{"formula": "quartz (SiO2)", "sg": "#154", "case": "defect pair of a H interstitial defect and a S-for-O substitution, total spin moment of 1 μB in the +2 charge state and 0 μB in the +1 charge state, with a metastable structure in the +1 charge state", "xc": "DFT-r2SCAN", "remark": "the same atoms are lower as another defect; the pair isn't bound at some charges; one charge would lose its carrier to a band; such energies were too low in their lab check", "vertical emission energy if radiative (electron capture at charge +2) [eV]": 6.03, "vertical photoionization energy (hole release from charge +2) [eV]": 0.57}
{"formula": "gaseous Pt(SiCl3)(CH3)(cod)", "case": "cod: 1,5-cyclooctadiene", "xc": "ωB97X-D3(BJ)", "dipole moment [D]": 7.97}